First-principles data

When a Ga atom (bonded to 4 O; 3.81 Å from the defect) at an O vacancy (charge 0; the missing O was bonded to 2 Ga and 1 Zn; nearest metals Ga at 2.3 Å, Zn at 2.7 Å, Ga at 3.1 Å, Ga at 3.2 Å and Zn at 3.5 Å) in InGaZnO<sub>4</sub> (amorphous) is calculated with HSE06 on r²SCAN geometries (remark: such values missed their lab check; a learned potential made the glass; includes a lasting rearrangement of the glass), the C_Q(⁷¹Ga) is 11.8 MHz.
We ran RPBE//r²SCAN+rVV10 on the etch step (*O)2SiCl2 + HCl(g) → (*O)SiCl3 + *OH (HCl breaking the Si-O back bond; once the site has reacted with 1 HCl) on amorphous SiO<sub>2</sub> with a surface OH concentration of 4.1 × 10¹⁴ cm⁻² (at the Si that starts bonded to O at 1.60, O at 1.61, Cl at 2.03 and Cl at 2.04 Å, whose 1.61 Å bond breaks, 1.45 nm² cell) (remark: not checked against measurements; one patch of a glass that a learned potential made; one site of one small amorphous model; the surface is metastable, as it has a lower form) and found that its pre-reaction adsorption energy (negative = favorable) is -0.01 eV and its energy of reaction (infinitely separated reactants to product) is -0.06 eV.